Computed values

Al1.25Y0.75O3 (space group R-3c), random alloy by r2SCAN (remark: The cell didn't keep the structure that is given, since its atoms moved up to 1.3 Å from their sites, so its values are those of a distorted form) => mean lengths of the given structures bonds (Al–O) 2.07 Å, mean lengths of the given structures bonds (Y–O) 2.40 Å
La2Ti2O7 (space group P21), Ti on La's site, site 2a at 0.35 0.54 0.89 by DD-RSH-CAM (remark: further charges may be stable) => zero phonon line (hole capture at charge 0) 3.73 eV, relaxation energy (hole capture at charge 0) 1.83 eV, mean phonon energy (hole capture at charge 0) 65 meV, classical barrier to nonradiative capture (hole capture at charge 0) 0.50 eV, emission peak if radiative (hole capture at charge 0) 1.91 eV, emission width at 300 K (hole capture at charge 0) 0.88 eV
Ru7Co (space group P-6m2), neutral vacancy on the Co sublattice, Co-rich regime by r2SCAN => unrelaxed formation energy 2.20 eV, change of net moment 0.8 μB
NiMgBaF6(10-10) surface (space group P-31c), a half layer of Ba2F4 termination above MgNi by r2SCAN+U => surface energy 0.71 J/m²